{"compound": "monoclinic magnesium orthogermanate", "space_group": "#12", "method": "hybrid DFT (HSE06)", "remark": "doubtful: it includes the strain energy of another functional's geometry", "heat of formation [eV/atom]": -2.30}